iron molybdenum selenide FeMo2Se4 [P-1, #2] / r²SCAN / V/N 20.9 Å³ per atom
cesium lithium thorium sulfide Cs3LiTh2S6 [C2/m, #12] / r2SCAN+rVV10 / V/N 30.4 Å³ per atom
TaWIr6 [P4/mmm] / r²SCAN / V/N 14.7 Å³ per atom
Y2MgRh intermetallic [P4/mmm, #123] / r²SCAN / V/N 24.0 Å³ per atom